First-principles data

With PBE, we obtain for GeCSi6 (R3) (remark: doubtful: the reference from which the result counts may be unsound) an energy relative to the composition-weighted average of GeSi3 and CSi3 in their R-3 forms of 133.6 meV atom⁻¹.